Simulation summary

adsorbed CH₃C(CH₃)N on Ni(111) was studied in RPBE//rev-vdW-DF2 (remark: the same calculation in rev-vdW-DF2 missed its lab check), where its E_form (ref. CH₄(g), NH₃(g), H₂(g)) equals 3.22 eV.